Calculated properties

| compound | case | method | remark | adsorption energy relative to that on the clean surface (positive = destabilized) [eV] |
|---|---|---|---|---|
| CH3CHI adsorbed on Ru(0001) precovered with 1.9 (EtCp) per nm² | 1.59 nm² cell | rev-vdW-DF2 | this method missed its lab check on clean surfaces; the clean surface's cell may differ in width | 0.20 |